Computed values

According to DFT-LDA, ZrNbC (P-3m1) (under 5 GPa) has a density of states within about 0.4 eV of the Fermi level of 0.742 states/eV per atom.
At the DFT (PBEsol) level, La2CoGa10 (I4/mmm) shows a density of states within about 0.4 eV of the Fermi level of 0.317 states/eV per atom.
At the DFT (r2SCAN) level, CoAg2Al2 (R3m) (ferromagnetic configuration) shows a density of states within about 0.4 eV of the Fermi level of 0.353 states/eV per atom, a spin polarisation near the Fermi level of -15.94 % and a largest spin moment on one atom of 1.617 μB.
At the DFT (r2SCAN) level, HfZr2Pd4As4 (Pm) (remark: doubtful: the average over energy may be far from the value at the Fermi level itself, and can even change the other way) shows a density of states within about 0.4 eV of the Fermi level of 0.203 states/eV per atom.